{"formula": "Ca3PtSr", "sg": "Amm2", "xc": "r2SCAN", "formation energy from the elements [eV atom⁻¹]": -0.47}